## NbRuPdCu (space group Pmmm)
DFT (r2SCAN) results
heat of formation: -0.23 eV/atom

## Mg3Zn2In (space group P4/mmm)
DFT (PBEsol) results
heat of formation: -0.07 eV/atom

## Sr2LaNbO6 (space group C2/m)
rev-vdW-DF2 results
heat of formation: -3.26 eV/atom

## RuIrNiAl3 (space group P4mm)
RPA@r²SCAN results
heat of formation: -0.79 eV/atom

## PtAgCu6 (space group P4/mmm)
DFT (r2SCAN) results
heat of formation: -0.04 eV/atom

## Cu2HgSnSeSTe2 (space group P1)
DFT (PBEsol) results
heat of formation: -0.20 eV/atom

## MnCoIrSn (space group Pmmm)
DFT (r2SCAN) results
remark: doubtful: it relaxed to a cell whose proportions differ from the given one's by over 8%
heat of formation: -0.18 eV/atom

## MgSc2Pd3 (space group P4/mmm)
hybrid DFT (HSE06) results
heat of formation: -1.00 eV/atom

## Zr6C5 (space group C2/m)
LAK results
remark: doubtful: it includes the strain energy of another functional's geometry
heat of formation: -0.94 eV/atom

## ScZrTi2Bi2 (space group I4mm)
hybrid DFT (HSE06) results
heat of formation: -0.45 eV/atom

## LiIn2AsTe2 (space group I-4m2)
r²SCAN+D4 results
heat of formation: -0.63 eV/atom

## LaPdAuAg (space group R3m)
SevenNet-l3i5 (machine-learned potential) results
heat of formation: -0.62 eV/atom

## NaMgAs (space group F-43m)
PET-OMAD-S+D3(BJ) (machine-learned potential) results
heat of formation: -0.54 eV/atom

## WVC (space group P-3m1)
DFT (PBEsol) results
heat of formation: -0.35 eV/atom

## PtCoSi (space group P4/nmm)
DFT (r2SCAN) results
heat of formation: -0.47 eV/atom

## MgBe2Zn2S5 (space group R3m)
DFT (r2SCAN) results
heat of formation: -1.16 eV/atom

## MgZn3Te4 (space group Pm)
r²SCAN+D3(BJ)-ATM results
heat of formation: -0.65 eV/atom

## SrNi4O8 (space group R-3m)
r²SCAN+rVV10 results
heat of formation: -1.41 eV/atom

## PdIn2SnBi (space group P3m1)
revTPSS results
remark: doubtful: it includes the strain energy of another functional's geometry
heat of formation: -0.11 eV/atom

## aluminum arsenate (space group Cmcm)
DFT (r2SCAN) results
heat of formation: -2.14 eV/atom
lab value: AlAsO4 (P3121): formation enthalpy = -1431.1 kJ/mol (298.15 K)

## Y4SeS5 (space group Cm)
r²SCAN+D3(BJ) results
remark: doubtful: it includes the strain energy of another functional's geometry
heat of formation: -2.45 eV/atom

## GaAl2N2As (space group Cm)
PET-MAD-S 1.6 (machine-learned potential) results
heat of formation: -0.77 eV/atom

## rock-salt gallium nitride (space group Fm-3m)
optB88-vdW results
remark: doubtful: it includes the strain energy of another functional's geometry
heat of formation: -0.06 eV/atom
lab value: GaN (P63mc): formation enthalpy = -160 kJ/mol

## GaSc2AlN4 (space group Pmmm)
DFT (LDA) results
remark: doubtful: it includes the strain energy of another functional's geometry
heat of formation: -1.56 eV/atom